NiHfP2 in P4/nmm, Al substituting for Ni, 1 in 8 / PBEsol / density of states within about 0.4 eV of the Fermi level 0.323 states/eV per atom
YTaCo4B4 in P4/mmm, neutral B vacancy (4-fold site), 40-atom cell / r2SCAN+rVV10 / density of states within about 0.4 eV of the Fermi level 0.546 states/eV per atom
Zr2TiAl3 in P63/mmc / PBEsol / lowest optical phonon at the zone centre (negative if imaginary) 94.78 cm⁻¹
MgTiPdIn in P4mm, neutral vacant Mg site, 32 atoms per supercell / r2SCAN / mean outward shift of the defect site's first shell of neighbours -0.029 Å / largest shift of a host atom 0.145 Å